First-principles data

Task: estimate the DFT (r2SCAN) result for the (001) tetragonal YFe2Si2 surface in I4/mmm, no. 139.
Answer: surface energy 1.99 J/m²

Task: estimate the DFT (r2SCAN) result for the (100) triclinic Sr12PbBi5PtSc5O36 surface in P1, no. 1 (remark: may be polar).
Answer: surface energy 1.21 J/m²

Q: What does DFT (r2SCAN) give for the (010) orthorhombic CdZn2O3 surface in Cmc2_1, no. 36?
A: The surface energy is 1.02 J/m².

Task: estimate the DFT (r2SCAN) result for the (010) surface of ZnGa2SnN4 in Pmn21.
Answer: surface energy 1.74 J/m²

Q: What does DFT (r2SCAN) give for the (100) tetragonal GdMgAlSiN4 surface in I-4, no. 82?
A: The surface energy is 2.56 J/m².

In the lab, SiC (phase not stated) shows a mean surface energy of 2.8 J/m² (ceramic).
Task: estimate the DFT (r2SCAN) result for the (10-16) surface of 4H-SiC in P63mc (remark: may be polar).
Answer: surface energy 3.47 J/m²

Q: What does DFT (r2SCAN) give for the (121) orthorhombic YCu3S3 surface in Pnma, no. 62?
A: The surface energy is 0.56 J/m².

Q: What does DFT (r2SCAN) give for the (0001) trigonal Ni9Ir2Zn surface in P-3m1, no. 164?
A: The surface energy is 1.99 J/m².

Q: What does r2SCAN+rVV10 give for the (111) orthorhombic Ag2S3 surface in Fdd2, no. 43?
A: The surface energy is 0.35 J/m².

Q: What does DFT (r2SCAN) give for the (11-1) monoclinic Na5In2Ga3O10 surface in C2/m, no. 12?
A: The surface energy is 0.93 J/m².

Q: What does DFT-LDA give for the (310) cubic RaBa3O4 surface in Pm-3m, no. 221?
A: The surface energy is 0.54 J/m².

Task: estimate the r2SCAN+rVV10 result for the (111) surface of LiVO2(OH)2 in C2 (remark: may be polar).
Answer: surface energy 0.46 J/m²

Q: What does DFT (r2SCAN) give for the (101) orthorhombic Ta3Co3GaSiAs surface in P2_12_12_1, no. 19 (no spin)?
A: The surface energy is 2.51 J/m².

Q: What does r2SCAN+rVV10 give for the (121) tetragonal AgCu9Be5Si5Te20 surface in I-4, no. 82?
A: The surface energy is 0.55 J/m².

Task: estimate the DFT (r2SCAN) result for the (01-13) trigonal Ca3Zr4O4 surface in P-3m1, no. 164.
Answer: surface energy 1.25 J/m²

Q: What does DFT (r2SCAN) give for the (102) orthorhombic LiCdAlP2 surface in I2_12_12_1, no. 24?
A: The surface energy is 0.73 J/m².

Q: What does r2SCAN+rVV10 give for the (100) surface of As2SeS2 in C2/m?
A: The surface energy is 0.19 J/m².

Task: estimate the r2SCAN+U+rVV10 result for the (0001) hexagonal Mg2Mo3O8 surface in P6_3mc, no. 186 (remark: may be polar).
Answer: surface energy 1.55 J/m²

Task: estimate the DFT (r2SCAN) result for the (1-11) triclinic Cs24Sn7As2Te23 surface in P1, no. 1.
Answer: surface energy 0.19 J/m²

Task: estimate the DFT (r2SCAN) result for the (11-3) surface of Hf2ON2 in P1.
Answer: surface energy 1.49 J/m²

Q: What does DFT (r2SCAN) give for the (211) surface of La3Cu2Sb4 in I-42d?
A: The surface energy is 0.87 J/m².

Q: What does DFT (r2SCAN) give for the (20-23) hexagonal ZnMoN2 surface in P6_3mc, no. 186 (remark: may be polar)?
A: The surface energy is 2.15 J/m².

Task: estimate the DFT (r2SCAN) result for the (100) tetragonal LaAgPb2 surface in P4/mmm, no. 123.
Answer: surface energy 0.67 J/m²

Task: estimate the DFT (r2SCAN) result for the (001) surface of TlMg5Cd2InSe8 in P2/m.
Answer: surface energy 0.19 J/m²

Task: estimate the DFT (r2SCAN) result for the (001) tetragonal PaV2Si2C surface in I4/mmm, no. 139.
Answer: surface energy 1.88 J/m²

Q: What does DFT (r2SCAN) give for the (100) orthorhombic Ca2BeN2 surface in Ibam, no. 72?
A: The surface energy is 0.80 J/m².

Q: What does DFT (r2SCAN) give for the (112) surface of GdWN3 in Pna21 (remark: may be polar)?
A: The surface energy is 1.65 J/m².

Q: What does DFT (r2SCAN) give for the (10-11) hexagonal PtCu surface in P-6m2, no. 187?
A: The surface energy is 1.83 J/m².

Q: What does DFT (r2SCAN) give for the (110) tetragonal Sc3Rh2Au2 surface in I4/mmm, no. 139?
A: The surface energy is 1.36 J/m².

Task: estimate the DFT (r2SCAN) result for the (110) surface of NaCaBiMoO6 in Pna21.
Answer: surface energy 0.40 J/m²

Q: What does r2SCAN+rVV10 give for the (100) monoclinic Bi9Sn8Te9 surface in C2/m, no. 12?
A: The surface energy is 0.30 J/m².

Task: estimate the DFT (r2SCAN) result for the (102) orthorhombic Sc2SbS surface in Pnma, no. 62.
Answer: surface energy 0.95 J/m²